Simulation summary

## Ge4SSe3 (space group Pm), -1.5% uniaxial strain along [010]
rev-vdW-DF2 results
longest Ge–neighbour distance in the first coordination sphere: 2.610 Å
average strain perpendicular to the loading direction: 0.659 %